## LaRh$_2$Si$_2$C [I4/mmm]
DFT (PBEsol) results
average DOS within approximately ±0.2 eV of the Fermi level: 0.455 states/eV per atom
arithmetic mean of the Voigt and Reuss shear moduli: 65.90 GPa
modulus of elasticity (Hill average): 175.4 GPa
elastic stiffness constant C$_{11}$: 233.5 GPa
elastic stiffness constant C$_{12}$: 139.3 GPa
elastic stiffness constant C$_{13}$: 129.1 GPa